Ru(0001), with a quarter layer of O in hcp hollows (2×2), intact adsorbed HfCl4, coverage 0.99 per nm² by r2SCAN on r2SCAN+rVV10 geometries → WF after adsorption 5.43 eV
adsorbate-free Mo(110), reacted thiophene (rearranged), at a coverage of 0.89/nm² by r2SCAN on r2SCAN+rVV10 geometries (remark: other products may be lower) → WF after adsorption 4.13 eV